Calculated properties

We ran DFT-PBE on AlGaN2 (#156) ((0001) in-plane biaxial strain of -3.6%, no out-of-plane cell relaxation) and found that its me* is 0.27 m_e.
We ran PBE+D3 on AlGa4SbAs4 (#119) (remark: doubtful: the gap is so narrow that the bands may be inverted) and found that its me* is 0.02 m_e.
We ran DFT (LDA) on AlGa2BAs4 (#160) (remark: doubtful: the gap is so narrow that the bands may be inverted) and found that its me* is 0.11 m_e.
We ran PBE+SOC on a nanosheet of SbNbC2 (uniaxially strained in-plane by +2.4%, normal to a shortest lattice vector, remaining dimensions unchanged) and found that its me* is 0.28 m_e.